First-principles data

r²SCAN run on AgNa₂As in Cmcm, no. 63, (001) surface plane, terminated by a half layer of Na₂As over Ag finished: surface energy γ = 0.6 J/m^2
r²SCAN run on Ni₄La₃Si₄ in Immm, no. 71, (010) surface plane, terminated by Ni4La3Si4 over Ni4La3Si4 finished: surface energy γ = 1.4 J/m^2
r²SCAN run on Al₂GaAgSc₄ in R3̄m, no. 166, (112̄0) surface plane, terminated by Al2GaAgSc4 over Al2GaAgSc4 finished: surface energy γ = 1.3 J/m^2
r²SCAN+U run on MnMgGe₂O₆ in C2/c, no. 15, (001) surface plane, terminated by 2 O over O finished: surface energy γ = 1.3 J/m^2